We ran r2SCAN+rVV10 on Hf₈Ba₇S₂₃ [Pc] and found that its formation energy is -2.1 eV per atom.